DFT results

Compound & Space group & System & Method & VBM depth below vacuum [eV] \\
\hline
Ge2ZrF8 & C2/m & sheet, 3 layers & hybrid DFT (HSE06) & 7.8 \\
ZnPS3 & - & 2D sheet & DFT (PBEsol) & 6.4 \\